Simulation summary

| formula | symmetry | system | method | remark | result |
|---|---|---|---|---|---|
| amorphous Al2O3 on amorphous InGaZnO4 | - | N on O's site with added H (charge +5; spin moment 1 μB; 3.7 Å into the amorphous InGaZnO4 from the interface; nearest its centre are O at 0.7 Å, H at 1.0 Å and N at 1.0 Å) in a stack | PBEsol on HSE06 geometries | atoms' shifts narrowly missed their lab check; one small model of the interface; includes a wider rearrangement of the stack; an unsure alignment; atoms move off their sites | defect-induced O 1s BE shift in the initial-state approximation (one atom, 3.2 Å from the defect center) 1.94 eV; defect-induced In 3d BE shift in the initial-state approximation (one atom, 3.2 Å from the defect center) 0.74 eV; defect-induced Zn 2p BE shift in the initial-state approximation (one atom, 3.3 Å from the defect center) 0.68 eV; initial-state O 1s BE shift due to the defect for the atom with the lower of 2 distinct values 3.4 Å from its center 0.52 eV; defect-induced initial-state O 1s binding-energy shift for one atom 3.4 Å from the defect center (higher-valued of 2 site types at that distance) 0.89 eV; defect-induced Ga 2p BE shift in the initial-state approximation (one atom, 3.4 Å from the defect center) 1.25 eV |
| non-crystalline InGaZnO₄ formed by cooling at 3 kelvin per picosecond | - | O atom (bonded to 1 In and 2 Ga; 2.95 Å from the defect) at an O vacancy (charge +2; the missing O was bonded to 2 In and 1 Ga; nearest metals Ga at 2.3 Å, In at 2.5 Å, Zn at 2.6 Å, In at 2.9 Å and Zn at 3.2 Å) | LAK on r2SCAN geometries | such values missed their lab check; a learned potential made the glass; includes a lasting rearrangement of the glass | oxygen-17 quadrupolar coupling C_Q 4.66 MHz |
| gas-phase ligand transfer Sn(N(CH₃)₂)4 + SiH₂Cl₂ -> Sn(N(CH₃)₂)3Cl + SiH₂ClN(CH₃)₂ | - | - | transition-state theory with Eckart tunneling on PW6B95-D3(BJ)//ωB97X-D3(BJ) | not checked against measurements; part of the path wasn't followed, so the barrier may be higher; a lower saddle may exist; overstated, as the saddle lies below the reactants | log10 k_HPL at 100 °C (k in cm³/molecule/s) -15.2; log10 k_HPL at 200 °C (k in cm³/molecule/s) -15.3; log10 k_HPL at 300 °C (k in cm³/molecule/s) -15.4; log10 k_HPL at 400 °C (k in cm³/molecule/s) -15.4 |
| protonolysis reaction BBr₂Cl(g) + HCl(g) → BBrCl₂(g) + HBr(g) | - | - | transition-state theory with Eckart tunneling on PBE0-D3(BJ)//ωB97X-D3(BJ) | the same calculation in ωB97M-V missed its lab check on rates | log10 k_HPL at 100 °C (k in cm³/molecule/s) -22.6; log10 k_HPL at 200 °C (k in cm³/molecule/s) -20.5; log10 k_HPL at 300 °C (k in cm³/molecule/s) -19.2; log10 k_HPL at 400 °C (k in cm³/molecule/s) -18.2 |
| HfO2/SiO2 on Si(001) | - | Si atom (bonded to 3 O at 1.61 to 1.62 Å and 1 Si at 2.35 Å; bonded to the added O; 0.1 Å into the Si from the Si/SiO2 interface at the channel's upper face) at interstitial O (charge 0; 1.4 Å into the amorphous SiO2 from the Si/SiO2 interface at the channel's upper face) in a stack | HSE06 ΔSCF | atoms' shifts narrowly missed their lab check; one small model of the interface; atoms move off their sites; the frozen core made Si's shifts 12% too large in test molecules | Si 2p core-level shift relative to the same atom in the defect-free structure 0.43 eV |
| V_O near the interfaces of a Hf₀.₅Zr₀.₅O₂/SiO₂ bilayer on Si(001) | - | interface 4 (bottom Si(001) face against a-SiO₂), d = 2.6 Å into the SiO₂, site bonded to 2 Si atoms | HISS | one site in one model; includes a wider rearrangement of the stack; not converged with the cell's size; the same calculation in HSE06 missed its lab check | E(+2/0) − E_V, with E_V of Si 0.16 eV |
| amorphous In-Zn oxide (In:Zn = 2:1) | - | O atom (bonded to 1 In and 3 Zn; 3.54 Å from the defect) at interstitial H (charge +1; as a hydroxyl; nearest metals In at 2.6 Å, Zn at 2.6 Å, In at 2.7 Å, In at 2.7 Å and In at 3.0 Å) | LAK on r2SCAN geometries | such values missed their lab check; a learned potential made the glass; includes a lasting rearrangement of the glass | oxygen-17 quadrupolar coupling C_Q -1.33 MHz |
| A-lanthanum oxide | - | vacancy–Si complex (Vac_La–Si_La), charge -1, spin 1/2, about C1 symmetry, nucleus: O with 1 O at 2.40 Å and 4 La at 2.40 to 2.51 Å, 2.4 Å from the atom with the most spin | HSE06 | this charge is never the stable one | principal component of A(¹⁷O) with the smallest absolute value -3.69 MHz; ¹⁷O HFC principal value A_ii (second largest in magnitude) -3.87 MHz; ¹⁷O A-tensor eigenvalue of largest magnitude -123 MHz; core contribution to the ¹⁷O Fermi contact term 34.7 MHz |
| bare TiO₂ anatase (001) | - | etch step HCl(g) → Cl (on 1 Ti) + H (on 1 O), with the surface's Ti-O parted (HCl splitting its H-Cl bond, starting over Ti and O), 1.28 nm² surface cell | ωB97M-V//r2SCAN+rVV10 | not checked against measurements; other bonds change too; the surface is metastable, as it has a lower form | reaction energy of the same dissociation from separated reactants to the lowest-energy product found (bonding may differ from the equation) -2.22 eV |
| monoclinic hafnium oxide | P2₁/c | S–Ba complex (S_O–Ba_Hf), charge -1, spin 1/2, on the O site with 3 Hf at a mean 2.08 Å, about C1 symmetry, nucleus: O with 4 Hf at 2.14 to 2.29 Å, 2.89 Å from the atom with the most spin | HSE06 | this charge is never the stable one | principal component of A(¹⁷O) with the smallest absolute value -3.79 MHz; ¹⁷O HFC principal value A_ii (second largest in magnitude) -3.94 MHz; ¹⁷O A-tensor eigenvalue of largest magnitude -9.96 MHz; core contribution to the ¹⁷O Fermi contact term 1.46 MHz |
| amorphous gallium zinc oxide with an atomic Ga:Zn ratio of 2:1 | - | H atom (of a hydroxyl; nearest O at 1.008 and 1.60 Å; its O has Ga at 1.84 Å (which has 4 O), Ga at 1.93 Å (5 O)) at interstitial H (charge +1; as a hydroxyl; nearest metals Ga at 2.3 Å, Ga at 2.5 Å, Ga at 2.5 Å, Ga at 2.7 Å and Zn at 2.8 Å) | r2SCAN | such values missed their lab check, which had only other elements; a learned potential made the glass; includes a lasting rearrangement of the glass | ²H quadrupolar coupling constant (C_Q) 0.167 MHz; asymmetry parameter of the nuclear quadrupole interaction 0.17 |
| pristine Si₀.₅Ge₀.₅(100) with buckled dimers in a p(2×2) arrangement | - | O atom (bonded to 2 Si of the surface; one of 3 alike) of reacted O3 (split into 3 × O (on Si)), surface concentration Γ = 0.82 nm⁻² | r2SCAN+rVV10 | one random arrangement of the alloy; other products may be lower | shortest adsorbate–surface O–Si distance 1.62 Å; d_max(O–Si) to the surface 1.64 Å; vertical position with respect to the top non-H surface atom prior to adsorption -3.3 Å |